Compound, Space group, Case, experiment, Functional, Remark, Result
Kr, Fm-3m, -, "a = 5.81 Å (fcc, solidified gas); Kr (solid, Fm-3m): density = 3.07 g/cm³ (solidified gas)", HSE06+D3, -, mass density 2.489 g/cm³; mean nearest-neighbor separation 4.292 Å; a 6.070 Å; average distance from the Kr site to its 12 nearest neighbors 4.292 Å
Br1 Cs1 F2, R-3m, -, -, r2SCAN, -, mass density 3.363 g/cm³; mean nearest-neighbor separation 2.235 Å; a 4.967 Å; lattice parameter c 17.39 Å; average distance from the Br site to its 2 nearest neighbors 1.976 Å
Cr2 O1, Pbcn, -, -, PBEsol, -, mass density 7.044 g/cm³; mean nearest-neighbor separation 1.930 Å; a 4.772 Å; b 5.236 Å; lattice parameter c 4.528 Å; average distance from the O site to its 6 nearest neighbors 1.964 Å
Fe2 Pt5 Zn1, I4/mmm, "collinear AFM, moments changing sign from one (110) plane to the next", -, r2SCAN, -, mass density 16.61 g/cm³; mean nearest-neighbor separation 2.664 Å
C4H21NO6, P21/m, -, -, r²SCAN+D3(BJ), -, "mass density 1.223 g/cm³; mean nearest-neighbor separation 1.029 Å; ∠(a, c) of the conventional cell 103.3 degrees; shortest center-to-vertex distance in the O coordination polyhedron 0.981 Å; maximum first-shell bond length around oxygen 1.026 Å"
ordered Nb2MoSi1.5Ge0.5, Cm, -, -, r2SCAN, -, "mass density 7.694 g/cm³; mean nearest-neighbor separation 2.523 Å; a 13.23 Å; b 7.101 Å; lattice parameter c 9.358 Å; ∠(a, c) of the conventional cell 135.0 degrees"
Ba2UCuO6, Fm-3m, -, -, PBEsol, -, mass density 7.784 g/cm³; mean nearest-neighbor separation 2.242 Å; a 8.309 Å; average distance from the Cu site to its 6 nearest neighbors 2.089 Å
Co1 Ni1 Sn2 Sr1, P4/nmm, -, -, r2SCAN, -, mass density 7.126 g/cm³; mean nearest-neighbor separation 2.714 Å; a 4.527 Å; lattice parameter c 10.06 Å; average distance from the Co site to its 5 nearest neighbors 2.588 Å
ordered Sn0.5Si1.5O3, R-3, -, -, r²SCAN+rVV10, -, mass density 3.888 g/cm³; mean nearest-neighbor separation 1.834 Å; a 4.807 Å; lattice parameter c 38.28 Å
La2YAlO6, I4/m, -, -, r2SCAN, -, mass density 6.281 g/cm³; mean nearest-neighbor separation 2.050 Å; a 5.670 Å; lattice parameter c 8.055 Å; average distance from the Y site to its 6 nearest neighbors 2.199 Å
Ba4Al2Ge2AsP, Pm, -, -, r2SCAN, -, "mass density 4.234 g/cm³; mean nearest-neighbor separation 2.706 Å; b 4.393 Å; lattice parameter c 9.955 Å; ∠(a, c) of the conventional cell 107.0 degrees; first-shell ⟨d⟩ at the Ba site 3.475 Å"
Pt2Ge3Se5, R-3m, -, -, r2SCAN, -, mass density 8.367 g/cm³; mean nearest-neighbor separation 2.682 Å; a 3.866 Å; lattice parameter c 46.12 Å; average distance from the Pt site to its 6 nearest neighbors 2.625 Å
Nb1 Pt1, Pm-3m, -, -, r2SCAN, -, mass density 14.14 g/cm³; mean nearest-neighbor separation 2.800 Å; a 3.234 Å; average distance from the Nb site to its 8 nearest neighbors 2.800 Å
α-cristobalite GeO2, P41212, -, "a = 4.99, c = 7.06 Å (α-cristobalite type); GeO2 (phase not stated): density = 4.228 g/cm³ (298 K)", HSE06, -, mass density 3.709 g/cm³; mean nearest-neighbor separation 1.738 Å; a 5.092 Å; lattice parameter c 7.228 Å; average distance from the Ge site to its 4 nearest neighbors 1.740 Å
Bi1 O3 Si2, Cmcm, -, -, r²SCAN+rVV10, -, mass density 4.740 g/cm³; mean nearest-neighbor separation 1.769 Å; a 9.543 Å; b 11.23 Å; lattice parameter c 4.095 Å; first-shell ⟨d⟩ at the Si site 1.567 Å
Hf1 S1 Se5 V2, P3m1, -, -, r²SCAN+D3(BJ), -, mass density 6.114 g/cm³; mean nearest-neighbor separation 2.525 Å; a 3.524 Å; lattice parameter c 17.86 Å; average distance from the V site to its 6 nearest neighbors 2.492 Å
Ag1 In1 S2, Ama2, -, "Ag1 In1 S2 (chalcopyrite, I-42d): density = 5 g/cm³ (low-temperature form)", r2SCAN, -, mass density 4.822 g/cm³; mean nearest-neighbor separation 2.462 Å; a 8.280 Å; b 8.287 Å; lattice parameter c 11.51 Å
Co1 Ir1 Nb1 Ru1, F-43m, -, -, r2SCAN, -, mass density 12.73 g/cm³; mean nearest-neighbor separation 2.662 Å; a 6.147 Å; average distance from the Ir site to its 8 nearest neighbors 2.662 Å
B3 In1 N3 Sb1, Cm, -, -, r2SCAN, -, "mass density 3.918 g/cm³; mean nearest-neighbor separation 1.727 Å; a 12.88 Å; b 2.584 Å; lattice parameter c 10.05 Å; ∠(a, c) of the conventional cell 127.9 degrees"
KRbLiHgF6, P4/nmm, -, -, r2SCAN, -, mass density 5.020 g/cm³; mean nearest-neighbor separation 2.210 Å; a 5.938 Å; lattice parameter c 8.369 Å
ordered Mg0.5Cd0.5S0.25Se0.5Te0.25, Amm2, -, -, r2SCAN, -, mass density 4.351 g/cm³; mean nearest-neighbor separation 2.570 Å; a 4.302 Å; b 8.629 Å; lattice parameter c 12.15 Å; average distance from the Mg site to its 4 nearest neighbors 2.604 Å
Eu1 S4 Ta1, C2/c, -, -, PBEsol, -, "mass density 5.910 g/cm³; mean nearest-neighbor separation 2.451 Å; a 7.770 Å; b 13.42 Å; lattice parameter c 6.023 Å; ∠(a, c) of the conventional cell 124.4 degrees"
Co2 Ge3 Nb3 W1, Amm2, -, -, PBEsol, -, mass density 10.15 g/cm³; mean nearest-neighbor separation 2.464 Å; a 3.605 Å; b 11.04 Å; lattice parameter c 6.563 Å; average distance from the Nb site to its 11 nearest neighbors 2.801 Å
Hf2 O7 Ti2, C2/m, -, -, r2SCAN, -, "mass density 6.131 g/cm³; mean nearest-neighbor separation 1.962 Å; a 6.576 Å; b 8.876 Å; lattice parameter c 5.323 Å; ∠(a, c) of the conventional cell 100.1 degrees"
ordered Mg0.125Hg0.5Zn0.375Se, P3m1, -, -, HSE06, -, mass density 6.440 g/cm³; mean nearest-neighbor separation 2.545 Å; a 4.217 Å; lattice parameter c 27.70 Å; average distance from the Se site to its 4 nearest neighbors 2.590 Å
Bi2 Cl1 O4 Sc1, P4/mmm, -, -, PBEsol, -, mass density 7.579 g/cm³; mean nearest-neighbor separation 2.348 Å; a 3.752 Å; lattice parameter c 8.754 Å; average distance from the Sc site to its 8 nearest neighbors 2.262 Å
Al1 Co1 Ni1, P3m1, -, -, PBEsol, -, mass density 6.801 g/cm³; mean nearest-neighbor separation 2.431 Å; a 2.602 Å; lattice parameter c 12.04 Å; average distance from the Ni site to its 12 nearest neighbors 2.530 Å
EuNi4Sb2, R-3m, -, -, PBEsol, -, mass density 8.879 g/cm³; mean nearest-neighbor separation 2.563 Å; a 4.131 Å; lattice parameter c 23.93 Å; average distance from the Eu site to its 14 nearest neighbors 3.405 Å
Ba2 Lu1 O6 Ru1, P4/mmm, -, -, r2SCAN, -, mass density 7.428 g/cm³; mean nearest-neighbor separation 2.202 Å; a 4.180 Å; lattice parameter c 8.275 Å; average distance from the Ba site to its 12 nearest neighbors 2.947 Å
Ca4P2HBr, R-3m, -, -, r2SCAN, -, mass density 2.562 g/cm³; mean nearest-neighbor separation 2.868 Å; a 4.202 Å; lattice parameter c 38.55 Å; average distance from the P site to its 6 nearest neighbors 2.818 Å
In3 Sc5, Cmmm, -, -, PBEsol, -, mass density 5.339 g/cm³; mean nearest-neighbor separation 2.998 Å; a 6.978 Å; b 10.13 Å; lattice parameter c 5.007 Å; d_min(In–any atom) 2.952 Å
La2SmAg, I4/mmm, -, -, PBEsol, not the ground state, mass density 7.446 g/cm³; mean nearest-neighbor separation 3.293 Å; a 5.271 Å; lattice parameter c 17.21 Å; average distance from the Sm site to its 4 nearest neighbors 3.175 Å